Simulation summary

Q: What does r2SCAN+rVV10 give for V6MnCo (Cmmm) (pressurized to 7.5 GPa)?
A: The density of states within about 0.4 eV of the Fermi energy is 0.789 states/eV per atom.